According to r2SCAN, petedunnite (CaZnSi2O6) (C2/c) has an electron effective mass at 6° from the a axis of 0.41 m0, an effective electron mass in the b direction of 0.43 m0 and an electron effective mass m$_{e}$* at 6° from the (001) normal of 0.44 m0.